Simulation summary

According to DFT-r2SCAN, Tl2InH3F6 (#12) (remark: doubtful: the cell and its end members may not have kept one structure) has an energy of mixing from TlHF2 and InHF2 in the R-3m structure of -0.159 meV/atom.